DFT results

| Formula | Space group | Case | Theory | Ionization energy [eV] |
|---|---|---|---|---|
| ordered Hg0.8Zn0.2S (100) surface | I-4m2 | 6.1 Å thin film | SOGGA | 5.43 |
| GeSi5 (100) surface | Pmn21 | H-terminated 7.7 Å slab | GGA-PBEsol | 4.66 |
| ZnTiN2 | Pna21 | (010) surface, 13.0 Å film | GGA-PBEsol | 4.52 |
| SnPtO4 | C2/m | atomically thin sheet, 2 ML | DFT-LDA | 7.71 |